compound & space group & system & method & remark & result \\
\hline
B4 AlN with 4.17% P occupancy of the anion site & - & zero stress, Al$_{48}$P$_{2}$N$_{46}$ supercell, homogeneous polarization switching via the layered hexagonal phase & r²SCAN+rVV10 & - & mean anion shift relative to the cation sublattice 1.182 Å; average dynamical charge per anion along the switching path -2.95 e \\
oxidative reaction between the HO$_{2}$⁻ ion and the Si–H bond of Si(SiH$_{3}$)$_{3}$–H (a molecular model of silicon) in aqueous medium & - & multi-step oxidation in 1 M etchant, no added explicit water molecules & ωB97M-V/C-PCM//B3LYP-D4 & this method missed its lab check; probably too high, as this functional overestimates saddles with a long O-O bond; with so few waters the separated reactants lie too high, so the etchant seems too reactive & G$_{rel}$ of TS2 (H–O formation, Si–H and O–O scission, 25 °C, zero at isolated reactants) 44.6 kJ mol⁻¹ \\
In-Zn-O in the amorphous phase (In:Zn at. ratio 2:1) & - & Zn atom (bonded to 4 O; 2.42 Å from the defect) at an O vacancy holding two H (charge +2; as one H on metal and a hydroxyl; the missing O was bonded to 4 In; nearest metals In at 1.9 Å, In at 2.4 Å, In at 2.5 Å, In at 2.9 Å and Zn at 3.5 Å) & HSE06 on r²SCAN geometries & such values missed their lab check; a learned potential made the glass & ⁶⁷Zn quadrupole coupling constant (C_Q) 18.7 MHz \\
HfB2 & P6/mmm & interstitial W & RPBE on r²SCAN geometries & not checked against measurements; may not be converged with the cell's size; it pushes an atom of B off its site & W defect formation energy (reference: elemental bulk W) 13.02 eV \\